Simulation summary

MACE-MPA-0 (machine-learned potential) gives lanthanum sesquioxide (space group P6/mmm, #191) a relative energy E_rel (reference: Ia-3 structure) of 265.2 meV atom⁻¹.